Ag₁₂Au₃In (P4/mmm); WC; average DOS within approximately ±0.4 eV of the Fermi level 0.280 states/eV per atom
BaCd₄Pt₂ (P4₂/mnm), Li dopant on a Cd site (LiCd), on 1 of 16 sublattice sites; r2SCAN+D3(BJ); average DOS within approximately ±0.4 eV of the Fermi level 0.353 states/eV per atom
CoNi₃ (Imm2), (100) slab, film 7.3 angstroms in thickness; PET-OMat-S (machine-learned potential); γ_surf 2.46 J/m²
Al₂Ge₂Yb (P3̄m1), (0001) slab, film 6.7 angstroms in thickness; HSE06 hybrid DFT (remark: doubtful); EA 3.86 eV